Computed values

triclinic La(H2PO2)3 (P-1, triclinic) by r2SCAN -> E_f -1.60 eV atom⁻¹
monoclinic Hf2TiNi3PdAs4 (Pm, monoclinic) by r2SCAN -> E_f -0.78 eV atom⁻¹
CaPtGa (P-62m) by r2SCAN -> E_f -0.93 eV atom⁻¹
tetragonal ordered YIn0.8Al0.2 (P4/mmm, tetragonal) by r2SCAN -> E_f -0.57 eV atom⁻¹
tetragonal ZrNi15Zn4 (P4/mmm, tetragonal) by r2SCAN -> E_f -0.16 eV atom⁻¹
trigonal Cs2LiIrCl6 (P-3m1, trigonal) by r2SCAN+rVV10 -> E_f -1.75 eV atom⁻¹
hexagonal BaAg4Al (P-6m2, hexagonal) by r2SCAN -> E_f -0.16 eV atom⁻¹
tetragonal Sc2Rh (I4/mcm, tetragonal) by r2SCAN -> E_f -0.71 eV atom⁻¹
monoclinic KCrP2Se2S5 (C2, monoclinic) by r2SCAN+rVV10 -> E_f -0.66 eV atom⁻¹
tetragonal ordered MgGa4.5Al0.5 (P4/mmm, tetragonal) by r2SCAN -> E_f 0.01 eV atom⁻¹
orthorhombic CsHoZnTe3 (Cmcm, orthorhombic) by r2SCAN+rVV10 -> E_f -1.30 eV atom⁻¹
RbAm2SbS8 (Cm) by r2SCAN+rVV10 -> E_f -1.09 eV atom⁻¹